Task: estimate the PBEsol result for the point defect v(C)^{×} (next to 6 V) in V3MnGa2C2 [P3m1] (32-atom supercell) (remark: doubtful).
Answer: net μ_spin per cell 5.466 μB